Computed values

orthorhombic ordered GeSe₀.₅S₀.₅ (Pmc2₁), F on the Se site (F_Se)
functional: r2SCAN+rVV10 with HSE06 band edges
ε(−/+) − Ev: 0.99 eV
Ec − ε(−/+): 0.57 eV